We ran PBEsol on a neutral Cu-on-Zn antisite in CuZnO2 in Pmma (32-atom cell) and found that its average outward displacement of the defect's nearest neighbors is -0.013 Å and its greatest distance moved by any host atom is 0.250 Å.
We ran r²SCAN on the (010) facet of ordered Ga0.4Al0.6 in C2/m, No. 12 (7.4 Å film) and found that its theoretical bandgap energy is 0.00 eV.
When a neutral Ta vacancy in Ta6CN2 in P312 (27-atom cell, from the pure elements) is calculated with PET-OMAD-S (machine-learned potential), the formation energy E_f is 3.33 eV.
We ran PBEsol on the (11-20) facet of AuAg in R-3m, No. 166 (4.4 Å film) and found that its WF is 4.89 eV.
When the (111) surface of VPt3 in Pm-3m (4.5 Å film) is calculated with PBE (remark: doubtful), the WF is 5.44 eV.
We ran PBE+D3(BJ) on ordered In0.5Ga0.5S0.5Se0.5 in P3m1, No. 156 and found that its volume is 25.4 A^3/atom.
When a neutral Bi vacancy (site 1 of 2) in a sheet of GeBi2Te4 (under +1% of biaxial strain in its plane, 28-atom cell) is calculated with r²SCAN (remark: doubtful), the WF is 5.50 eV.
When the Al_{Si} defect (site 2 of 4) in Ti3PtSi4 in Pm, No. 6 (12.5% Al) is calculated with PBEsol, the density of states within about 0.4 eV of the Fermi energy is 0.578 states/eV per atom.
We ran PET-MAD-S 1.6 (machine-learned potential) on ordered W0.5Mo0.5N in P63/mmc, No. 194 and found that its K0 is 306 GPa.
We ran PBE on TiCo2Hg in Fm-3m, No. 225 (remark: doubtful) and found that its density of states within about 0.2 eV of the Fermi energy is 0.405 states/eV per atom.
As measured, ZnO (P63mc) has an electron affinity of 4.2 eV (approximate value). We ran PBE+D3(BJ)+U on the (110) facet of ZnO in F-43m, No. 216 (6.5 Å film) and found that its electron affinity (EA) is 4.52 eV.
We ran PBE on a (110) surface slab of NaCl (about 8 Å thick, with K for the outermost Na) and found that its ionization potential is 5.59 eV.
We ran PBEsol on the Ga_{Al} defect in AlPO4 in I-4, No. 82 (under -1% of biaxial strain in the (001) plane, 1 in 8) and found that its unit-cell edge length a is 4.986 Å, its lattice parameter c is 7.433 Å, its average of the 4 shortest interatomic distances from the doping site is 1.825 Å and its relative change in mean atomic volume is -0.107 %.
When the (100) facet of Si3GeSn2 in Imm2, No. 44 (4.1 Å film, hydrogen-capped) is calculated with PET-OMat-S (machine-learned potential), the surface formation energy with respect to the bulk and H2 molecules is 0.175 J m-2.
When the Li_{i}[0] defect in ordered Sn0.75Ge0.25O2 in P2/m, No. 10 (24-atom cell, from the pure elements) is calculated with LAK (remark: doubtful: it includes the strain energy of another functional's geometry), the formation energy E_f is -0.68 eV.
When the (111) surface of Mo in Im-3m (6.3 Å film) is calculated with PBE, the density of states within about 0.2 eV of the Fermi energy is 1.066 states/eV per atom.
When a 2D slab of ordered GeS0.25Se0.25Te0.5 in Pm, No. 6 (1 layer) is calculated with rev-vdW-DF2 (remark: doubtful), the electron effective mass m* is 0.40 m₀.
When the Cu_{i}[0] defect in CuAlSnO4 in Imma, No. 74 (28-atom cell) is calculated with r²SCAN, the cell spin magnetic moment is 1 μB and the highest spin magnetic moment among all atomic sites is 0.381 μB.
When the K_{Sr} defect in SrBe3O4 in P-62c, No. 190 (1 in 6) is calculated with PBE, the energy of substitution is 4.36 eV.
We ran PBE on ordered CdTe0.75Se0.125S0.125 in F-43m, No. 216 and found that its volume is 34.5 A^3/atom.
When Ca substituting for Sc in LuScSi2O7 in C2 (1 in 4) is calculated with RPBE, the theoretical widest gap in the density of states around EF is 4.621 eV and the theoretical energy gap between occupied and unoccupied states is 0.000 eV.
We ran r²SCAN on Ti4Ge2Ni3Si3 in C2 and found that its volume is 14.0 A^3/atom.
When the (10-10) surface of δ′-NbN in P63/mmc (10.3 Å film) is calculated with PBE, the mean NN distance is 2.170 Å, the slab thickness between the outermost nuclei is 9.076 Å and the shortest interatomic contact is 2.134 Å.
When the Fe_{Al} defect (next to 3 As and 1 P) in Al3As2P in P3m1, No. 156 (1 in 12) is calculated with r²SCAN, the theoretical widest gap in the density of states around EF is 0.317 eV and the theoretical energy gap between occupied and unoccupied states is 0.317 eV.